DFT results

Task: estimate the optB86b-vdW result for a sheet of BiSbSTe2 in R3m (3 layers) (remark: doubtful).
Answer: electron affinity (EA) 4.2 eV

Task: estimate the HSE06@PBE result for a (001)-oriented monoclinic CsSbO₂ surface in C2/c, no. 15 (film 7.1 angstroms in thickness).
Answer: electron affinity (EA) 1.6 eV